Calculated properties

bilayer of GaSe-type GaInS2 (S-Ga-In-S from the bottom) on ZrS2 in AbC BaaB stacking, sites lettered from the bottom, anions in capitals, strained to a common lattice by HSE06-D3(BJ) on r2SCAN+rVV10 geometries (remark: not checked against measurements; sensitive to the layer spacing, which this method didn't relax) -> energy relative to AbC AccA stacking 10.53 meV per unit cell
bilayer of GaSe-type GaInS2 (S-In-Ga-S from the bottom) on SnSe2 in AbC BaaB stacking, sites lettered from the bottom, anions in capitals, strained to a common lattice by r2SCAN+rVV10 (remark: not checked against measurements) -> energy relative to AbC AccA stacking 5.79 meV per unit cell, interlayer spacing between the facing atomic planes 3.152 Å, electrostatic potential step (vacuum above minus below) 309.8 mV, interlayer shear mode of rigid layers 13.5 cm-1, interlayer breathing mode of rigid layers 26.0 cm-1, electron transfer from the lower layer to the upper 0.82 ×10¹² cm⁻²